DFT results

[r2SCAN] Nb₄MnN₅ [Cmcm, no. 63]: net spin moment = 0.00 μB/atom